First-principles data

a-In–Ga–Zn–O with cation ratio In:Ga:Zn = 1:4:1, O atom (bonded to 1 Ga and 1 Zn; to 1 In, 1 Ga and 1 Zn without the defect; 1.43 Å from the defect) at interstitial H (charge -1; as a hydroxyl; nearest metals Zn at 2.4 Å, Ga at 2.5 Å, In at 2.6 Å, Zn at 2.7 Å and Zn at 2.7 Å) by HSE06 on r²SCAN geometries (remark: such values missed their lab check; a learned potential made the glass; it may ionize in a larger cell; metals trap two of the electrons, and in HSE06 such forms are almost never as stable as charge +1) -> NQCC C_Q for ¹⁷O -6.16 MHz
a-In–Ga–Zn–O with cation ratio In:Ga:Zn = 2:3:1, O atom (bonded to 2 In and 1 Ga; 3.02 Å from the defect) at an O vacancy holding one H (charge -1; as H on metal; the missing O was bonded to 1 In, 1 Ga and 1 Zn; nearest metals In at 1.8 Å, Zn at 2.1 Å, Ga at 2.3 Å, In at 3.2 Å and In at 3.3 Å) by r2SCAN meta-GGA (remark: such values missed their lab check; a learned potential made the glass; it may ionize in a larger cell; metals trap two of the electrons, and in HSE06 such forms are almost never as stable as charge +1; includes a lasting rearrangement of the glass) -> NQCC C_Q for ¹⁷O 3.50 MHz, asymmetry parameter of the nuclear quadrupole interaction 0.56
non-crystalline In-Ga oxide of metal composition In:Ga = 2:1, O atom (bonded to 2 In and 2 Ga; 3.00 Å from the defect) at an O vacancy holding one H (charge -1; as H on metal; the missing O was bonded to 2 In and 1 Ga; nearest metals Ga at 1.9 Å, In at 2.1 Å, In at 2.3 Å, In at 3.2 Å and Ga at 3.3 Å) by r2SCAN meta-GGA (remark: such values missed their lab check; a learned potential made the glass; metals trap two of the electrons, and in HSE06 such forms are almost never as stable as charge +1; the sign means little, as η is near 1) -> NQCC C_Q for ¹⁷O -4.51 MHz, asymmetry parameter of the nuclear quadrupole interaction 0.91
non-crystalline Ga-Zn oxide of metal composition Ga:Zn = 1:1, O atom (bonded to 2 Ga and 1 Zn; 2.45 Å from the defect) at an O vacancy holding one H (charge +1; as H on metal; the missing O was bonded to 2 Ga and 1 Zn; nearest metals Ga at 1.8 Å, Ga at 1.9 Å, Zn at 2.6 Å, Zn at 2.9 Å and Ga at 3.3 Å) by LAK on r²SCAN geometries (remark: such values missed their lab check; a learned potential made the glass) -> NQCC C_Q for ¹⁷O 4.80 MHz